| formula | system | method | remark | reaction barrier [eV] | reverse reaction barrier relative to the adsorbed product state [eV] |
|---|---|---|---|---|---|
| hydroxylated (101) surface of α-cristobalite SiO2, 4.9 OH nm⁻², all single silanols | reaction O-AlMe(OiPr)* → O-AlMe(OH)* + MeCH=CH2 (alkene elimination; following O-H* + AlMe2(OiPr) → O-AlMe(OiPr)* + CH4; the grafted Al is bonded to one O and one OH of the surface), 1.63 nm² cell | rev-vdW-DF2//r2SCAN+rVV10 | not checked against measurements | 1.87 | 0.96 |